hcp Hf in P63/mmc, (10-10) surface, 5.5 Å film by r²SCAN => surface formation energy 2.1 J/m²